DFT results

Q: What does r2SCAN give for Ga₃AlN₄ (space group Amm2, #38) (+3% uniaxial strain along [001])?
A: The atomic volume is 11.3 Å³ per atom.

Q: What does LDA give for MgLaCo₂P₂ (space group P3̄m1, #164)?
A: The atomic volume is 15.0 Å³ per atom.

Task: estimate the r2SCAN result for BaSr₂Tl₃S₃Cl₃ (space group Cm, #8) (+2% biaxial strain in the (001) plane).
Answer: atomic volume 33.0 Å³ per atom

Q: What does HISS+SOC give for InGaAsSb (space group P4mm, #99) (+1.5% biaxial strain in the (001) plane)?
A: The atomic volume is 26.1 Å³ per atom.